First-principles data

When the band of the Si-O stretch of O bonded to Ru and Si (the higher in wavenumber of 2 such; one mode per cell) at the reacting site after the step O-H* + O-Ru(C5H5)* → (O)2Ru* + CpH (earlier: RuCp2 binds at O-H and loses Cp as CpH) on OH-terminated amorphous SiO2 (4.1 OH nm⁻²) (1.5 nm² cell) is calculated with GGA-PBEsol (remark: one small patch, and a learned potential made the glass; the product may have lower forms), the average length of the bonds undergoing the stretching vibration is 1.616 Å.